DFT results

crystal	space group	theory	result
BaLuN₇Si₄	P6₃mc	DFT-r2SCAN	E_f -1.49 eV per atom
Ca₂MgN₄W	Pmn2₁	DFT-r2SCAN	E_f -1.18 eV per atom
F₆Fr₂LuTl	Fm-3m	r²SCAN shifted to the HSE06 gap	lowest photon energy with direct absorption coefficient α_dir ≥ 10 μm⁻¹ 6.32 eV; direct absorption coefficient at 589 nm 0.00 per μm; ideal PCE at 0.5 μm absorber thickness (direct transitions only) 0.0 %
Br₆MgMn	P-31m	r²SCAN+U+rVV10	E_VBM − E_VBM(opposite spin) 0.04 eV; opposite-spin conduction band edge above the CBM 2.14 eV
V4Al3	I4/mmm	DFT-r2SCAN	calculated bandgap 0.00 eV
Sc4Pd7Ge6	Im-3m	DFT-r2SCAN	number of 4p electrons per germanium atom in filled states 3.0; E_F-referenced center of mass of the occupied Ge 4p partial DOS -3.63 eV
Cr₃F₁₂NaTl₂	C2/m	r²SCAN+U shifted to the HSE06 gap	refractive index n_b at 589 nm 1.61; refractive index at 589 nm in a direction 3° from the a axis 1.61; refractive index (589 nm, nearly ⊥ ab plane) 1.64
Sc2CuAl	Amm2	DFT-r2SCAN	width of the hyperbolic frequency range 0.00 eV; average interband dielectric loss factor ε″ over the 800–2500 nm band 38